{"compound": "cubic PdMgTe", "space_group": "F4̄3m", "method": "PET-OMat-S (machine-learned potential)", "longitudinal sound velocity v_l (polycrystalline) [km/s]": 3.732, "isotropic aggregate V_S [km/s]": 1.421, "Debye characteristic temperature from elastic data [K]": 171.4}